Q: What does GGA-PBEsol give for Ti diffusion along the Σ3 (112)[1-10] symmetric tilt grain boundary in fcc Rh (remark: the same calculation in r2SCAN missed its lab check)?
A: The [1-10] diffusion activation energy, migration plus any defect formation is 2.82 eV, the [11-1] diffusion activation energy, migration plus any defect formation is 2.84 eV, the minimum activation energy over directions, referenced to bulk diffusion is -1.25 eV and the activation energy of the triple product sδD_gb minus that of bulk diffusion (easiest direction) is -1.34 eV.